Crystal, Symmetry, Method, Remark, Result
SnHg2Cd2S5, Imm2, rev-vdW-DF2, doubtful: the gap is so narrow that the bands may be inverted, electron band mass 0.15 m0
GaAl4As2Sb3, I-4m2, TPSS, -, volume 27.2 A^3/atom